Calculations on Mo2TiWSe7S [P1, #1] (close pair) with HSE06+D3(BJ) (remark: doubtful: it includes the strain energy of another functional's geometry) yield an interaction energy of the pair (negative for attraction) of 0.025 eV. With r2SCAN, we obtain for Mo8SrC9 [R3m, #160] (far pair) (remark: doubtful: the cell, or its vacuum, may be too small for this result) an interaction energy of the pair (negative for attraction) of -0.779 eV. With vdW-DF-cx, we obtain for SnIn6P4As2Sb [C2, #5] (far pair) (remark: doubtful: it includes the strain energy of another functional's geometry) an interaction energy of the pair (negative for attraction) of 0.056 eV. Calculations on Ga2In4B2As7N [P1, #1] (close pair) with HSE06 (remark: doubtful: it includes the strain energy of another functional's geometry) yield an interaction energy of the pair (negative for attraction) of -0.112 eV. Calculations on MgLi6Na9 [R3m, #160] (close pair) with r2SCAN (remark: doubtful: it includes the strain energy of another functional's geometry) yield an interaction energy of the pair (negative for attraction) of -0.367 eV. With CHGNet 0.3.0 (machine-learned potential), we obtain for BiRh9P5 [P1, #1] (close pair) (remark: doubtful: it relaxed to a cell whose proportions differ from the given one's by over 8%) an interaction energy of the pair (negative for attraction) of 0.175 eV. With WC, we obtain for Mo2W9Si16 [P1, #1] (close pair) (remark: doubtful: it includes the strain energy of another functional's geometry) an interaction energy of the pair (negative for attraction) of -1.571 eV. With PET-OMat-S+D3(BJ) (machine-learned potential), we obtain for In8P2SnAs5 [P2, #3] (middle pair) an interaction energy of the pair (negative for attraction) of -0.113 eV. Calculations on MoW5S3Te9 [P3] (close pair) with HSE06 (remark: doubtful: it includes the strain energy of another functional's geometry) yield an interaction energy of the pair (negative for attraction) of 0.012 eV. Calculations on Zn6Cd5MgS9Se3 [Cm, #8] (far pair) with PBEsol (remark: doubtful: the reference from which the result counts may be unsound) yield an interaction energy of the pair (negative for attraction) of 0.183 eV. With r2SCAN+rVV10, we obtain for FeZn5Hg3Se9 [P31m, #157] (middle pair) (remark: doubtful) an interaction energy of the pair (negative for attraction) of 0.102 eV. With PBEsol, we obtain for Ag4Na2SrK5As4 [P1, #1] (middle pair) (remark: doubtful: the reference from which the result counts may be unsound) an interaction energy of the pair (negative for attraction) of -0.001 eV. With r2SCAN+D3(BJ)-ATM, we obtain for HgCd5SbSe5 [R3, #146] (far pair) an interaction energy of the pair (negative for attraction) of -0.031 eV. Calculations on Ca5H5BrCl9 [P1, #1] (middle pair) with r2SCAN (remark: doubtful: it includes the strain energy of another functional's geometry) yield an interaction energy of the pair (negative for attraction) of -0.001 eV. Calculations on Nb2PbLi5O8 [P2, #3] (middle pair) with TM (remark: doubtful: it includes the strain energy of another functional's geometry) yield an interaction energy of the pair (negative for attraction) of -0.838 eV. With PET-OMat-S (machine-learned potential), we obtain for Sn2Zn13Pt20Mg5 [C2/m, #12] (middle pair) an interaction energy of the pair (negative for attraction) of 0.107 eV.